SCAN predicts that monoclinic TiMoReSe6 (space group Cm) (ε_biax = -3.6% in the (010) plane, all other strains zero) has a density of states within about 0.2 eV of the Fermi energy of 0.238 states/eV per atom. mBEEF predicts that orthorhombic Sn3Si6C (space group Imm2) (ε_biax = +1% in the (001) plane, all other strains zero) (remark: doubtful: the k-mesh, or the interpolation on it, may be too coarse) has a density of states within about 0.2 eV of the Fermi energy of 0.135 states/eV per atom. DFT (LDA) predicts that cubic InFeIr2 (space group Fm-3m) (cell parameters taken from MgFeIr2) has a density of states within about 0.2 eV of the Fermi energy of 0.868 states/eV per atom, a mean Fermi velocity ⟨vF⟩ of 2.269 10⁵ m/s, a spin polarization near the Fermi level of -74.18 % and a largest atomic spin magnetic moment of 2.903 μ_B. vdW-DF-C09 gives orthorhombic TaIrCo2 (space group Amm2) a density of states within about 0.2 eV of the Fermi energy of 0.815 states/eV per atom. hybrid DFT (HSE06) predicts that Mg4IrPtIn2 (space group P-6m2) has a density of states within about 0.2 eV of the Fermi energy of 0.439 states/eV per atom, a Hill-averaged shear modulus GH of 30.95 GPa, a Young's modulus (Voigt–Reuss–Hill average) of 83.38 GPa, a C11 of 161.6 GPa, a C12 of 106.0 GPa and a C13 of 40.63 GPa. vdW-DF-cx predicts that hexagonal Sc3NiGa2Al3 (space group P-62m) has a density of states within about 0.2 eV of the Fermi energy of 0.303 states/eV per atom. DFT (r2SCAN) predicts that trigonal Cr2PdS6 (space group P-31m) (under an applied pressure of 2 GPa) has a density of states within about 0.2 eV of the Fermi energy of 0.415 states/eV per atom, a spin polarization near the Fermi level of 62.50 % and a largest atomic spin magnetic moment of 2.415 μ_B. mBEEF predicts that Nb4Al3 (space group P6/mmm) has a density of states within about 0.2 eV of the Fermi energy of 0.854 states/eV per atom.